Simulation summary

At the DFT (r2SCAN) level, an O atom (bonded to 1 In, 1 Ga and 2 Zn; 3.67 Å from the defect) at an O vacancy holding one H (charge -1; as H on metal; the missing O was bonded to 1 Ga and 2 Zn; nearest metals Zn at 1.6 Å, Ga at 1.6 Å, Zn at 2.2 Å, Zn at 2.6 Å and In at 3.3 Å) in amorphous indium gallium zinc oxide with an atomic ratio of In:Ga:Zn = 2:1:1 (remark: not checked against measurements; a learned potential made the glass; the structure isn't a minimum in HSE06; it may ionize in a larger cell; metals trap two of the electrons, and in HSE06 such forms are almost never as stable as charge +1; without the cell's charged background, about 0.2 eV higher per unit of positive charge; with the core hole its sign may differ) shows an O 1s binding energy shift in the initial-state approximation, relative to the O mean in the pristine film of 0.04 eV and an O 1s binding energy shift without final-state effects, relative to the same atom in the absence of the defect of -0.40 eV.

According to DFT (r2SCAN), F in an interstitial position (F_{i}) in tetragonal perovskite PbTiO3 has a Bader charge of the F atom in charge state +3 of -0.71 e and a Bader charge of the F atom in charge state -1 of -0.79 e.

At the hybrid DFT (HSE06) level, an As–vacancy defect pair (As_{N}–Va_{Ga}) in wurtzite GaN (P63mc) (charge -2, spin 1/2, about Cs symmetry, nucleus: Ga with 4 N at 1.87 to 1.98 Å, 3.09 Å from the atom with the most spin, mean of 3 alike) (remark: the isotropic part lacks core polarization) shows an isotropic hyperfine parameter a(⁶⁹Ga) of -18.6 MHz and a b(⁶⁹Ga) (axial hf term, A∥ = a + 2b) of 0.40 MHz.

According to CCSD(T)//ωB97X-D3(BJ), the gas-phase dissociative electron attachment e⁻ + V(NEtMe) → V⁻ + NEtMe (remark: not checked against measurements) has a thermodynamic threshold energy at 0 K of 2.61 eV.

At the DFT (r2SCAN) level, lithium on a ruthenium site at a coherent twin boundary (CTB) on (111) in Ru (Fm-3m) (remark: not checked against measurements; the reference site may not be converged) shows a ΔE_seg (site adjacent to the fault plane, nearest position, negative = segregation favored) of -0.008 eV and a ΔE_seg (most favorable site near the fault, negative = segregation favored) of -0.130 eV.

According to ωB97M-V//ωB97X-D3(BJ), the WF2Cl2⁺ + F + 2e⁻ channel in electron ionization of gaseous WF3Cl2 (remark: not checked against measurements) has a thermodynamic threshold energy at 0 K of 13.06 eV.

At the rev-vdW-DF2 level, substitutional Ge on one Al site 5.4 Å below the Al-terminated Al3Ti(110) surface shows a Ge z-coordinate relative to the top atoms of the clean slab (positive towards vacuum) of -5.36 Å, a shift of Ge from its lattice site of 0.01 Å, a distance from the germanium atom to its nearest aluminum neighbor of 2.71 Å, a distance from the germanium atom to its nearest titanium neighbor of 2.82 Å, a Bader effective charge of Ge of -1.45 e and a maximum atomic displacement d_max in the host of 0.06 Å.

According to PBE0-D3(BJ), gaseous TeMe(NEt2) has a distance from the central Te to the ligand C atom of 2.145 Å, a distance from the central Te to the ligand N atom of 2.031 Å, a q_IAO of the central Te of 0.44 e and a QTAIM atomic charge q(Te) at the central atom of 0.67 e.